Computed values

Task: estimate the LAK on r2SCAN geometries result for an H atom (neighbours Ga at 1.55 Å (which has 4 O); nearest O at 2.61 and 2.65 Å) at an O vacancy holding one H (charge 0; as H on metal; the missing O was bonded to 3 Ga; nearest metals Ga at 1.7 Å, Ga at 1.9 Å, Ga at 2.5 Å, Ga at 3.3 Å and Ga at 3.3 Å) in Ga2O3 in the amorphous phase (remark: not checked against measurements; a learned potential made the glass; this form is never the stable one in HSE06).
Answer: isotropic part of the ¹H hyperfine tensor 115 MHz, smallest-magnitude principal value of the ¹H hyperfine tensor 109 MHz, second-strongest principal hyperfine coupling to the hydrogen-1 nucleus 111 MHz and largest-magnitude eigenvalue of the ¹H hyperfine matrix 126 MHz

Task: estimate the RPBE//r2SCAN+rVV10 result for the reaction O-SiH(NMe2)2* + H2O + H2O → O-SiH(NMe2)(OH)* + HNMe2 + H2O (co-reactant's ligand exchange; following O-H* + SiH(NMe2)3 → O-SiH(NMe2)2* + HNMe2; the grafted Si is bonded to one O of the surface) on α-cristobalite SiO2(101) with 4.9 single Si-OH groups per nm² (1.63 nm² simulation cell) (remark: r2SCAN+rVV10 missed its lab check on barriers).
Answer: activation barrier relative to the adsorbed state 1.25 eV, transition state energy with respect to the isolated reactants 0.62 eV, reverse reaction barrier relative to the adsorbed product state 1.17 eV and energetic span of the reaction path, desorption included (largest rise from any state to a later one) 1.25 eV

Task: estimate the r2SCAN+rVV10 result for diamond(100)(2×1) + 2.0 F/nm², adsorbed on the bare symmetric-dimer surface (in-plane supercell area: 1.01 nm2) (remark: r2SCAN+rVV10's magnetism here may be an artefact; this method missed its lab check on level shifts).
Answer: highest occupied state of the slab relative to the vacuum level -6.25 eV and CBM of the slab vs. vacuum -4.30 eV

Q: What does r2SCAN with semicore states give for an In atom (bonded to 6 O at 2.07 to 2.48 Å) in amorphous InGaZnO4 of low density (5.53 g/cm³) (defect-free, quenched sample 8) (remark: such values missed their lab check, which had only other elements; a learned potential made the glass)?
A: The ¹¹⁵In quadrupole coupling C_Q (eQV_zz/h) is -340 MHz.

Q: What does r2SCAN meta-GGA give for an O atom (bonded to 4 In; 3.62 Å from the defect) at an O vacancy holding one H (charge -1; as H on metal; the missing O was bonded to 3 In and 1 Zn; nearest metals In at 1.7 Å, Zn at 2.1 Å, In at 2.5 Å, In at 2.6 Å and In at 3.4 Å) in amorphous In-Ga-Zn oxide (In:Ga:Zn = 5:1:3) (remark: not checked against measurements; a learned potential made the glass; it may ionize in a larger cell; metals trap two of the electrons, and in HSE06 such forms are almost never as stable as charge +1; without the cell's charged background, about 0.2 eV higher per unit of positive charge; with the core hole its sign may differ)?
A: The initial-state contribution to the O 1s binding energy shift from the average over O atoms in the defect-free film is 0.49 eV and the initial-state O 1s core-level binding energy shift relative to the same atom in the defect-free structure is -0.02 eV.

Q: What does optB86b-vdW give for bilayer H-MoTe2 with 3R-type AbA BcB stacking (ε_xx = ε_yy = +1%, atomic planes listed from the bottom, A/B/C for anions and a/b/c for cations) (remark: not checked against measurements)?
A: The calculated energy gap is 0.91 eV.

Task: estimate the scalar-relativistic r2SCAN result for a two-atom system of uncharged Al and Re in free space (spin treatment: unrestricted, state: lowest found).
Answer: number of spin-up minus spin-down electrons with the atoms 0.6 Å apart 0.00, number of spin-up minus spin-down electrons with the atoms 0.9 Å apart 0.00, number of spin-up minus spin-down electrons with the atoms 1 Å apart 0.00, number of spin-up minus spin-down electrons with the atoms 1.1 Å apart 0.00, number of spin-up minus spin-down electrons with the atoms 1.2 Å apart 2 and number of spin-up minus spin-down electrons with the atoms 1.3 Å apart 2

Task: estimate the ωB97M-V//ωB97X-D3(BJ) result for the gas-phase dissociative ionization e⁻ + La(SH)2 → La(SH) + SH⁺ + 2 e⁻ (remark: not checked against measurements; spin-contaminated).
Answer: 0 K thermochemical limit for the reaction 14.10 eV